First-principles data

r2SCAN gives an O atom (bonded to 1 In and 3 Zn; 3.88 Å from the defect) at an O vacancy holding one H (charge -1; as H on metal; the missing O was bonded to 1 Ga and 3 Zn; nearest metals Zn at 2.0 Å, Ga at 2.2 Å, Zn at 2.5 Å, Zn at 2.5 Å and Zn at 2.7 Å) in amorphous InGaZnO4 of low density (5.53 g/cm³) (remark: not checked against measurements; a learned potential made the glass; it may ionize in a larger cell; metals trap two of the electrons, and in HSE06 such forms are almost never as stable as charge +1; without the cell's charged background, about 0.2 eV higher per unit of positive charge; with the core hole its sign may differ) an initial-state O 1s binding-energy shift (relative to its element's mean in the defect-free film) of -0.17 eV and an initial-state O 1s binding-energy shift (relative to the same atom without the defect) of -0.58 eV.

r²SCAN ΔSCF on r²SCAN+rVV10 geometries predicts that a surface Si atom (bonded to F and 2 O, and to O of the adsorbate; 1.2 Å below the adsorbate-free surface's top heavy atom) beside reacted butanal (inserted into a surface Si-O bond) on amorphous SiO2 surface at a coverage of 4.1 F atoms per nm² (adsorption density 0.69 nm⁻²) (remark: its lab check passed, but had no case like this; one small patch, and a learned potential made the glass; the surface is metastable, as it has a lower form; other products may be lower) has a core-level Si 2p3/2 binding energy (from the vacuum level of the adsorbate-free surface, calibrated to one measured line) of 109.42 eV, a core-level Si 2p3/2 binding-energy shift (relative to the substrate's own line) of -0.08 eV, an initial-state part of the Si 2p3/2 shift (relative to the substrate's own line) of -0.29 eV and a final-state (screening) part of the Si 2p3/2 shift (relative to the substrate's own line) of 0.21 eV.